First-principles data

LiAlSi2O6 in Ibam, no. 72 by r2SCAN => magnetic moment 0.00 μ_B/atom
Cu2O in I4/mmm, no. 139 by HSE06 => magnetic moment 0.00 μ_B/atom
TiVAl6 in P4/mmm, no. 123 by r2SCAN => magnetic moment 0.00 μ_B/atom
ZnB2P2S in Cc, no. 9 by r2SCANh => magnetic moment 0.00 μ_B/atom
CeMn4Al8 in I4/mmm by r2SCAN => magnetic moment 0.00 μ_B/atom
BePtTe3 in R-3 by r2SCAN+rVV10 => magnetic moment 0.00 μ_B/atom
ZrTiNbCu in P4/nmm, no. 129 by r2SCAN+rVV10 => magnetic moment 0.00 μ_B/atom
Sr3N2Te in P2_1/c, no. 14 by r2SCAN => magnetic moment 0.00 μ_B/atom
Mn2As in P4/nmm, no. 129 by r2SCAN (remark: the magnetic order is undecided) => magnetic moment 0.00 μ_B/atom
WI2Cl4 in Cm, no. 8 by HSEsol => magnetic moment 0.00 μ_B/atom
RhGa3 in Cmcm by r2SCAN => magnetic moment 0.00 μ_B/atom
RbNi2F6 in Fd-3m, no. 227 by r2SCAN+U => magnetic moment 0.33 μ_B/atom
KVF4 in Cmcm by r2SCAN+U => magnetic moment 0.00 μ_B/atom
Ba2CaCl6 in P2_1/c, no. 14 by r2SCAN+rVV10 => magnetic moment 0.00 μ_B/atom
Co4H in P63/mmc by r2SCAN => magnetic moment 1.35 μ_B/atom
Ti2OsIr in P4/mmm, no. 123 by r2SCAN => magnetic moment 0.00 μ_B/atom
Cs2MnBrCl4 in P4/mmm, no. 123 by r2SCAN+U+rVV10 => magnetic moment 0.00 μ_B/atom
xenotime-type LaPO4 by r2SCAN => magnetic moment 0.00 μ_B/atom
Cs2LiMoCl6 in R-3 by r2SCAN+U+rVV10 => magnetic moment 0.00 μ_B/atom
La3NiSb4Te2 in P4/nmm by r2SCAN => magnetic moment 0.00 μ_B/atom
Sr2YBiO6 in Fm-3m, no. 225 by PBE => magnetic moment 0.00 μ_B/atom
Ba3La4O9 in R3, no. 146 by r2SCAN => magnetic moment 0.00 μ_B/atom
La2CrN4 in P2_1/m, no. 11 by r2SCAN+rVV10 => magnetic moment 0.00 μ_B/atom
CdBi2 in I4_122, no. 98 by r2SCAN => magnetic moment 0.00 μ_B/atom